Calculated properties

According to DFT-r2SCAN, interstitial O near the SiO$_2$/4H-SiC interfaces on both polar faces (0.6 Å from interface 2 on the amorphous SiO$_2$ side, C face (000-1) of 4H-SiC, q = 0: 2 Si bonds, q = -2: 2 Si bonds) (remark: one site in one model; shallow levels aren't counted; includes a wider rearrangement of the stack; its rebonding leaves an atom further out short of a bond; the defect moves or rebonds away from this site) has a stable charge with the Fermi level at the VBM of 4H-SiC of 0.00 e and a stable charge with the Fermi level at the CBM of 4H-SiC of -2 e.